DFT results

Q: What does GGA-PBEsol give for a neutral H interstitial in Pt (space group Fm-3m) (27-atom cell)?
A: The density of states within about 0.4 eV of the Fermi energy is 1.397 states/eV per atom.